Simulation summary

formula  space group  functional  remark  energy of mixing from SiO2 and GeO2 in the P41212 structure [meV/atom]
Si3GeO8  C2, #5  revPBE  doubtful: it includes the strain energy of another functional's geometry  5.961
SiGeO4  C222_1, #20  revPBE+D3(BJ)  doubtful: it includes the strain energy of another functional's geometry  10.97